{"compound": "Al2GaN3", "space_group": "I4/mmm, No. 139", "system": "biaxial ε∥ = -0.75%, (100) plane", "method": "r²SCAN", "orientationally averaged effective hole mass (harmonic average) [m_e]": 0.724, "strain energy Es [meV/atom]": 2.092, "mean in-plane stress σ∥ (positive = tensile) [GPa]": -5.150}
{"compound": "ordered KMg0.5Zn0.5F3", "space_group": "Fm-3m, No. 225", "method": "PBE", "remark": "doubtful", "orientationally averaged effective hole mass (harmonic average) [m_e]": 4.497}
{"compound": "Zn3CaO4", "space_group": "P-43m, No. 215", "method": "MS2", "orientationally averaged effective hole mass (harmonic average) [m_e]": 0.851}
{"compound": "delafossite AgInO2", "space_group": "R-3m", "system": "+0.5% biaxial strain in the (0001) plane", "method": "PBE", "remark": "doubtful: the gap is so narrow that the bands may be inverted", "orientationally averaged effective hole mass (harmonic average) [m_e]": 1.280}
{"compound": "zinc carbonate (ZnCO3)", "space_group": "R-3c, No. 167", "system": "fixed CdCO3 cell", "method": "PBEsol", "remark": "doubtful", "orientationally averaged effective hole mass (harmonic average) [m_e]": 2.112}
{"compound": "ordered GeS0.5Te0.5", "space_group": "R3m, No. 160", "system": "biaxial ε∥ = +1.5%, (0001) plane", "method": "rev-vdW-DF2", "orientationally averaged effective hole mass (harmonic average) [m_e]": 0.156, "elastic stiffness coefficient c11 [GPa]": 74.87, "elastic stiffness coefficient c12 [GPa]": 42.51, "elastic stiffness coefficient c13 [GPa]": 22.35, "elastic stiffness coefficient c33 [GPa]": 39.84}
{"compound": "rutile GeO2", "space_group": "P42/mnm", "method": "PBE", "orientationally averaged effective hole mass (harmonic average) [m_e]": 1.339}
{"compound": "akimotoite (magnesium metasilicate)", "system": "pressure: 9 GPa", "method": "BLYP", "remark": "doubtful", "orientationally averaged effective hole mass (harmonic average) [m_e]": 2.463}
{"compound": "Mg2CaAs2", "space_group": "P-3m1, No. 164", "method": "PBEsol", "orientationally averaged effective hole mass (harmonic average) [m_e]": 0.230, "isotropic shear modulus μ (Hill approximation) [GPa]": 38.02, "E_VRH [GPa]": 92.18, "elastic stiffness coefficient c11 [GPa]": 107.6, "elastic stiffness coefficient c12 [GPa]": 35.72}
{"compound": "ordered Sc0.5Al0.5N", "space_group": "C2/m, No. 12", "method": "BLYP", "orientationally averaged effective hole mass (harmonic average) [m_e]": 0.484}
{"compound": "calcite calcium carbonate", "system": "+3% axial strain along [0001] at fixed cross-section", "method": "r²SCAN", "orientationally averaged effective hole mass (harmonic average) [m_e]": 2.694}
{"compound": "AlBP2", "space_group": "P3m1, No. 156", "system": "biaxial ε∥ = +0.5%, (11-20) plane", "method": "LDA", "remark": "doubtful: the gap is so narrow that the bands may be inverted", "orientationally averaged effective hole mass (harmonic average) [m_e]": 0.405}